Calculated properties

NiPdIn$_{4}$ in #123 | r2SCAN | density of states within about 0.2 eV of the Fermi level: 0.413 states/eV per atom
V$_{3}$NbN$_{4}$ in #25 | HSE06 | density of states within about 0.2 eV of the Fermi level: 0.052 states/eV per atom
Sc$_{2}$S in #129 | HSE06 | density of states within about 0.2 eV of the Fermi level: 0.542 states/eV per atom
NaLiHgF$_{6}$ in #149 | HSEsol | density of states within about 0.2 eV of the Fermi level: 0.969 states/eV per atom
Sc$_{2}$Te in #139, (001) biaxial strain, ε = +1.5% | HISS | density of states within about 0.2 eV of the Fermi level: 0.809 states/eV per atom | energy relative to the unstrained cell: 4.775 meV/atom | mean in-plane stress, positive in tension: 2.135 GPa
Ti$_{2}$CoP in #38 | HSE06 | density of states within about 0.2 eV of the Fermi level: 0.799 states/eV per atom | mean Fermi velocity: 2.548 10⁵ m/s
Au$_{3}$Sn$_{2}$In in #187 | HISS | density of states within about 0.2 eV of the Fermi level: 0.307 states/eV per atom
HfSe3 in P21/m, -1% biaxial strain in the (001) plane | LDA | density of states within about 0.2 eV of the Fermi level: 0.100 states/eV per atom